DFT results

bare, unpassivated (001) surface of the C54 polymorph of TiSi2, surface Ti atom (bonded to 8 Si, and to F of the adsorbate; 0.1 Å above the adsorbate-free surface's top heavy atom; one of 2 alike) beside intact adsorbed BF3, adsorbate coverage of 0.64 per nm² / RPBE ΔSCF on r2SCAN+rVV10 geometries (remark: its lab check passed, but had no case like this; the thin slab distorts; the surface is metastable, as it has a lower form; its calibration, in a metal, may not carry over) / binding energy Eb of the titanium 2p3/2 level with respect to the Fermi energy after calibration to one experimental line: 454.11 eV